Computed values

| compound | case | functional | remark | result |
|---|---|---|---|---|
| gas-phase reaction ZnCl(O2CH) → ZnHCl + CO2 | - | r²SCAN-D4//PBE0-D3(BJ) | not checked against measurements | Δ‡H at 298 K (one step) 129.2 kJ mol⁻¹ |
| the gas-phase reaction Al(MeCp)(CH3)2 → AlH(CH3)2 + cyclo[C(CH2)CHCHCHCH] | - | ωB97M(2)//PBE0-D3(BJ) | the same calculation in ωB97M-V missed its lab check on main-group barriers; the saddle lies below the separated products; a bond opens before this saddle, over an unknown barrier | one-step enthalpy of activation, 298 K 188.4 kJ mol⁻¹ |
| gas-phase reaction SiH3Cl + H2O → SiH3(OH) + HCl | - | ωB97M-V//PBE0-D3(BJ) | not checked against measurements; the barrier from the reactants' complex may be much higher | HTS − ΣH(separated reactants) at 298 K, one step 80.2 kJ mol⁻¹; one-step free-energy barrier at T = 298 K and p = 1 bar, measured from the isolated reactants 121 kJ mol⁻¹; one-step free-energy barrier at T = 500 K and p = 1 bar, measured from the isolated reactants 150 kJ mol⁻¹; one-step free-energy barrier at T = 700 K and p = 1 bar, measured from the isolated reactants 177 kJ mol⁻¹ |
| the gas-phase reaction AsCl3 + NH3 → AsCl2(NH2) + HCl | - | r²SCAN-D4//PBE0-D3(BJ) | not checked against measurements; the saddle lies below the separated products; the barrier from the reactants' complex may be much higher | HTS − ΣH(separated reactants) at 298 K, one step 21.2 kJ mol⁻¹ |
| gas-phase reaction Hf(nBu)Cl3 → HfHCl3 + C4H8 | C4H8: 1-butene | r²SCAN-D4//PBE0-D3(BJ) | not checked against measurements; the saddle lies below the separated products | Δ‡H at 298 K (one step) 111.3 kJ mol⁻¹ |
| the gas-phase reaction SiH2Me2 + NH3 → SiH2Me(NH2) + CH4 | - | r²SCAN-D4//PBE0-D3(BJ) | not checked against measurements; the barrier from the reactants' complex may be much higher | HTS − ΣH(separated reactants) at 298 K, one step 192.8 kJ mol⁻¹ |
| the gas-phase silylation RhCl(CO)2 + Si2H6 → Rh(SiH3)(CO)2 + SiH3Cl | - | ωB97M-V//ωB97X-D3(BJ) | not checked against measurements; the saddle lies below the separated products | enthalpy of activation at 298 K (singlet pathway, from separated reactants) -97.4 kJ mol⁻¹ |
| gas-phase reaction AlMe2(OEt) → AlMe2(OH) + C2H4 | - | CCSD(T)//PBE0-D3(BJ) | not checked against measurements | Δ‡H at 298 K (one step) 271.4 kJ mol⁻¹ |